First-principles data

Slack's formula on r2SCAN's elastic constants gives SrGeTeO6 [P312] a lattice thermal conductivity at 300 K from the Slack model of 7.6 W/mK.
Slack's formula on r2SCAN's elastic constants gives scheelite WCaO4 a lattice thermal conductivity at 300 K from the Slack model of 3.0 W/mK. In experiments on it, the thermal conductivity is 4.6 W/(m K) (single crystal).
Slack's formula on r2SCAN+U's elastic constants gives Ca4MnO5 [I4/m] a lattice thermal conductivity at 300 K from the Slack model of 20.7 W/mK.
Slack's formula on r2SCAN's elastic constants gives RuMg2O4 [P4122] a lattice thermal conductivity at 300 K from the Slack model of 3.8 W/mK.
Slack's formula on r2SCAN+D3's elastic constants predicts that Zn5Se4S [R3m] has a lattice thermal conductivity at 300 K from the Slack model of 3.1 W/mK.